Compound; Space group; Case; Method; Remark; S 2p binding energy minus that of sulfur substituting for carbon in charge state +2 [eV]
4H-SiC; P63mc; Ga on Si's site next to S on C's site, 4H polytype, charge +1, on the Si site with 4 C at 1.89 to 1.90 Å and the C site with 4 Si at 1.89 Å, atom: S with 3 Si at 2.15 to 2.17 Å and 1 Ga at 2.27 Å, part of the defect; HSE06 ΔSCF on r2SCAN geometries; such values missed their lab check, which had only other elements; -0.77